CaAuInGa intermetallic (C2/m, #12), (100) facet, thickness t = 10.4 Å / PET-OMat-S (machine-learned potential) / surface energy per unit area: 0.60 J m⁻²